First-principles data

- COS/α-cristobalite SiO2(101), surface groups: 2.4 OSiMe3 nm⁻² + 2.4 OH nm⁻², coverage 0.61 per nm², reacted: C2H3SO (with CH3 from the surface, on Si): rev-vdW-DF2//r2SCAN+rVV10 (remark: not checked against measurements; one of several forms of this termination; other products may be lower) reactive adsorption energy from the gas (negative if exothermic) -0.77 eV
- MeSO3H adsorbed on Si(100)-(2×1), with one OH and one H on each dimer, and every OH on the same side of the row, coverage 0.85 per nm², reacted: split into CH4SO2 (unbound) and O (on Si), 1 S-O bond opened: r2SCAN+rVV10 (remark: not checked against measurements; other products may be lower) reactive adsorption energy from the gas (negative if exothermic) -2.46 eV